Calculated properties

r²SCAN+rVV10 run on MnY2Se4(100) slab (Fd-3m), top layer half a layer of Mn, then Y2Se4 finished: average surface formation energy = 0.64 J/m2, filled surface-state level above E_v = 0.31 eV, azimuthally averaged mean surface stress (tensile > 0) = 0.6 N/m
r2SCAN meta-GGA run on SrNiIn4 (Cmcm), (010) surface, ending in 2 In over In and, on the other side, ending in In over Sr finished: average surface formation energy = 0.80 J/m2, azimuthally averaged mean surface stress (tensile > 0) = 0.3 N/m
r2SCAN meta-GGA run on CoY3Si3(001) slab (C2/m), top layer Y, then Co and, on the other side, top layer Si, then Y finished: average surface formation energy = 1.28 J/m2, azimuthally averaged mean surface stress (tensile > 0) = 2.0 N/m
r2SCAN meta-GGA run on Ca3Pt4Si4 (Immm), (011) surface, ending in Ca over Ca and Pt and, on the other side, ending in Ca over Pt finished: average surface formation energy = 1.09 J/m2, azimuthally averaged mean surface stress (tensile > 0) = 1.0 N/m